First-principles data

Sc4FeBi (C2/c), (001) surface, 5.2 Å film; r2SCAN; calculated bandgap 0.00 eV
Sn2Pt3S3Se7 (P3m1, trigonal), neutral S_Se center (site 3 of 7), 45-atom cell, μi = μi(pure element); LDA (remark: doubtful: it includes the strain energy of another functional's geometry); defect formation enthalpy ΔHf -0.43 eV
intermetallic AgCu4 (I4/mmm, tetragonal), Au_Cu center (next to 12 Cu), site fraction 1/20; r2SCAN; unit cell dimension a 2.683 Å; c lattice constant 17.95 Å; mean dopant–neighbour distance over the 12 closest atoms 2.637 Å; lattice volume change on a per-atom basis 2.070 %
(100)-oriented intermetallic CrFe2Rh surface (I4/mmm, tetragonal), d_slab = 3.6 Å; BLYP+SOC; electron work function 4.27 eV
Al3PAs2 (I-4m2, tetragonal), neutral H_i center, 30-atom host supercell; r2SCAN; maximum displacement of a host atom from its unrelaxed position 1.120 Å
(010)-oriented Ag2SiTe3 surface (Cc, monoclinic), d_slab = 19.9 Å; HISS+SOC; E_vac − E_VBM 5.53 eV
intermetallic Sr2Pd2Ag (P4/mbm, tetragonal); LDA (remark: doubtful); DOS near EF (about ±0.2 eV) 0.499 states/eV per atom
ordered Bi2Se0.5Te2.5 (P2/m, monoclinic); LDA; median energy of optical transitions 1.928 eV